Simulation summary

We ran r2SCAN on r2SCAN+rVV10 geometries on a free-standing (100) film of 6 cation layers cut from antipolar orthorhombic (Pbca) ZrO2 (indexed on a 10.1 × 5.3 × 5.1 Å cell, at -3% biaxial strain, bare) (remark: not checked against measurements) and found that its surface energy (mean of both faces, relative to the equally strained crystal) is 1.90 J/m², its energy relative to the bulk monoclinic (P21/c) phase without strain is 627.7 meV per cation, its energy of the equally strained crystal that it was cut from relative to the bulk monoclinic (P21/c) phase without strain is 131.3 meV per cation and its magnitude of the difference between its faces' vacuum levels is 0.01 eV.
We ran LDA on r2SCAN+rVV10 geometries on a t-HfO₂ (001) slab in vacuum (P42/nmc, 8 cation layers) (indices for (a, b, c) = (3.6, 3.6, 5.2) Å, 2 H₂O(ads) per 25 Å² on each side) (remark: the same calculation in r2SCAN+rVV10 missed its lab check; it may have no barrier to the lower form; only metastable) and found that its surface energy (mean of both faces, relative to the crystal and free H2O at 0 K) is -0.29 J/m² and its energy change from the bare film (per H2O taken up, negative if favorable) is -1.626 eV.
When an unsupported (010) thin film of brookite-phase TiO₂ with 3 cation layers (indexed with a = 9.2 Å, b = 5.4 Å, c = 5.1 Å, no adsorbates) is calculated with PBEsol on r2SCAN+rVV10 geometries (remark: not checked against measurements), the surface energy (mean of both faces) is 0.92 J/m² and the magnitude of the difference between its faces' vacuum levels is 0.00 eV.
When a t-Hf₀.₅Zr₀.₅O₂ (101) slab in vacuum (P42/nmc, 5 cation layers) (orientation given in the axes of a 3.6 × 3.6 × 5.2 Å cell, Hf planes alternating with Zr planes, 4 HF per surface, in-plane cell area 45 Å²) is calculated with PBEsol on r2SCAN+rVV10 geometries (remark: not checked against measurements; it may have no barrier to the lower form; only metastable), the surface energy (mean of both faces, relative to the crystal and free HF at 0 K) is -0.91 J/m², the energy relative to the bulk monoclinic (P21/c) phase and free HF at 0 K is -149.3 meV per cation and the energy change from the bare film (per HF taken up, negative if favorable) is -1.496 eV.